## (100) tetragonal Y₅AsSb₄ surface (space group #139), 8.6 Å thick film
DFT (LDA) results
WF: 4.18 eV

## (112̄0) rhombohedral CuFeSb surface (space group #160), 6.1 Å thick film
DFT-PBEsol results
remark: doubtful: the cells may differ in a second way, such as a distortion that only some of them made, so their differences needn't come from the stated change
WF: 4.65 eV

## rock-salt GaTe (space group Fm-3m), (110) surface, 10.2 Å film
DFT-HSE06 results
WF: 4.65 eV

## Ir3Rh (space group Pm-3m), (111) surface, 13.2 Å film
r2SCAN+SOC results
WF: 5.44 eV